DFT results

Co7Ge3 (space group No. 12) | r2SCAN | theoretical density: 9.09 g/cm^3 | energy above the lowest-energy combination of other phases: 75 meV atom⁻¹ | cohesive energy Ec: 4.46 eV per atom | N(EF): 0.51 per eV per atom
GaHfSbO6 (space group No. 149) | r²SCAN+rVV10 | theoretical density: 7.72 g/cm^3 | energy above the lowest-energy combination of other phases: 35 meV atom⁻¹ | cohesive energy Ec: 5.79 eV per atom